Calculated properties

When gaseous CdMe (name: methylcadmium) is calculated with ωB97X-D3(BJ), the zero-point vibrational energy (ZPVE) is 0.930 eV, the lowest harmonic vibrational frequency is 376 1/cm and the highest normal-mode frequency (harmonic) is 3177 1/cm.

We ran ωB97X-D3(BJ) on gaseous HfCp(OMe)3 (name: (cyclopentadienyl)trimethoxohafnium) and found that its zero-point vibrational energy (ZPVE) is 5.702 eV.

When gaseous RuH2(CO)4 (name: tetracarbonyldihydridoruthenium) is calculated with ωB97X-D3(BJ), the zero-point vibrational energy (ZPVE) is 1.348 eV.

We ran ωB97X-D3(BJ) on gaseous CrCl4⁻ (quartet, anion of: chromium tetrachloride) and found that its zero-point vibrational energy (ZPVE) is 0.128 eV, its lowest harmonic vibrational frequency is 65 1/cm and its highest normal-mode frequency (harmonic) is 433 1/cm.

We ran ωB97X-D3(BJ) on gaseous ZnMe(OEt)⁻ (doublet, anion of: ethoxo(methyl)zinc) (remark: the ion is at best metastable) and found that its zero-point vibrational energy (ZPVE) is 2.805 eV.

We ran ωB97X-D3(BJ) on gaseous WS (name: tungsten monosulfide) (remark: a ground state's spin is unsure) and found that its zero-point vibrational energy (ZPVE) is 0.038 eV and its harmonic vibrational frequency is 614 1/cm.

We ran ωB97X-D3(BJ) on gaseous TiF2(OH)⁻ (singlet, anion of: difluoro(hydroxo)titanium) and found that its zero-point vibrational energy (ZPVE) is 0.413 eV, its lowest harmonic vibrational frequency is 123 1/cm and its highest normal-mode frequency (harmonic) is 3855 1/cm.

We ran ωB97X-D3(BJ) on gaseous SnBrI (name: bromoiodotin) and found that its zero-point vibrational energy (ZPVE) is 0.034 eV.